| Crystal | Symmetry | System | Method | Remark | Result |
|---|---|---|---|---|---|
| Cs₃Cl₂Br | P-3m1, no. 164 | (10-10) slab, 12.8 Å film | DFT (LDA) | - | electron affinity 2.06 eV |
| Pt2Ni2GeTi | P4mm | - | optPBE-vdW | - | calculated band gap 0.00 eV |
| Mo₂STe₂Se | Pm, no. 6 | - | r²SCAN+rVV10 | - | density 6.707 g/cm³; mean distance to the nearest neighbour 2.554 Å; lattice constant a 6.282 Å; lattice constant b 3.291 Å; lattice constant c 6.685 Å; β of the conventional cell 90.69 ° |
| Ir₃VTi₄ | I4/mmm, no. 139 | (100) slab, 6.5 Å film | DFT-HSE06 | - | calculated band gap 0.00 eV |
| CuCo₃NbTa | R3m, no. 160 | tungsten substituting for tantalum (W_Ta), 1 in 4 | revTPSS | - | density of states within about 0.4 eV of the Fermi level 1.331 states/eV per atom |
| IrV₆Ge | Pm-3, no. 200 | aluminum substituting for germanium (Al_Ge), 1 in 4 | DFT-PBEsol | - | density of states within about 0.4 eV of the Fermi level 1.016 states/eV per atom |
| InZnPtZr | F-43m, no. 216 | (110) slab, 4.6 Å film | DFT-PBEsol | - | work function 4.46 eV |
| AgRb₅As₂ | R-3m, no. 166 | tin substituting for arsenic (Sn_As), 1 in 8 | DFT-PBEsol | - | substitution energy 1.18 eV |
| Nb₄N₅ | I4/m, no. 87 | hafnium substituting for niobium (Hf_Nb), 25% Hf | PBEsol+DMFT | - | largest lasting moment of a d shell in the paramagnet 0.095 μB; largest instantaneous moment of a d shell 1.557 μB |
| wurtzite InAs | - | sodium substituting for indium (Na_In), 1 in 18 | DFT-PBEsol | doubtful: the moment doesn't fit the electron count, so bands are partly filled on this k-mesh | net spin moment of the cell 0.704 μB; largest spin moment on one atom 0.099 μB |
| TaO₂F | Imma, no. 74 | neutral tantalum monovacancy (V_Ta), 32-atom cell | SCAN | doubtful: the moment doesn't fit the electron count, so bands are partly filled on this k-mesh | net spin moment of the cell 1.391 μB; largest spin moment on one atom 0.322 μB |
| Ni₂HfSi₂ | I4/mmm, no. 139 | copper substituting for nickel (Cu_Ni), 10% Cu | r²SCAN-L | - | density of states within about 0.4 eV of the Fermi level 0.493 states/eV per atom |
| Au8Al | C2/m | (100) surface, 8.8 Å film | DFT-r2SCAN | - | work function 4.91 eV |
| Sn₂Fe | I4/mcm, no. 140 | niobium substituting for iron (Nb_Fe), 25% Nb | TASK | not the ground state | density of states within about 0.4 eV of the Fermi level 0.564 states/eV per atom; spin polarisation near the Fermi level -16.02 %; net spin moment of the cell 7.51 μB; largest spin moment on one atom 3.049 μB |
| Pt₂Co₅ | C2/m, no. 12 | - | N12 | - | net moment 1.28 μB/atom |
| MnPbZnMgO₆ | R3, no. 146 | - | DFT-r2SCAN | - | largest spin moment on one atom 2.801 μB |